Simulation summary

Formula	Symmetry	Case	Functional	Result
AgFSrTe	P4/nmm, #129	(100) surface, 4.3 Å thick	HISS	calculated electronic band gap 1.82 eV
As2Mg2Y	P-3m1, #164	(11-20) surface, 10.7 Å thick	optB88-vdW	electron work function 3.72 eV
Ge5Si7	Pm, #6	C dopant on a Ge site (site 1 of 5), 1/10 substitution	DFT-LDA	ΔE_sub 1.41 eV
NbPt6Sn	P4/mmm, #123	neutral Pt vacancy (next to 4 Nb and 8 Pt), 32-atom simulation cell	r2SCAN+D3(BJ)-ATM	electronic density of states near the Fermi level (within about 0.4 eV) 0.518 states/eV per atom